Computed values

## amorphous InGaZnO4 (cooled at 3 K/ps), In atom (neighbours O at 2.04, 2.06, 2.13, 2.17 and 2.27 Å; nearest metal Zn at 3.05 Å; 3.22 Å from the defect) at an O vacancy (charge +1; the missing O was bonded to 1 In and 2 Ga; nearest metals Ga at 1.8 Å, Ga at 2.0 Å, In at 2.5 Å, In at 3.2 Å and Ga at 3.7 Å)
HSE06 on r2SCAN geometries results
remark: not checked against measurements; a learned potential made the glass; this method's Ga and In couplings were 30 to 70% too small in two measured radicals; the isotropic part lacks core polarization; this form is never the stable one in HSE06
a_iso(¹¹⁵In): -37.6 MHz
principal ¹¹⁵In hyperfine coupling constant of least magnitude: -36.3 MHz
principal value of A(¹¹⁵In) with the second-largest magnitude: -36.7 MHz
principal value of A(¹¹⁵In) with the largest magnitude: -39.7 MHz